DFT results

When YGdRb$_{2}$S$_{4}$ (P-3m1, #164) is calculated with r2SCAN+rVV10, the volume is 27.2 Å³ per atom.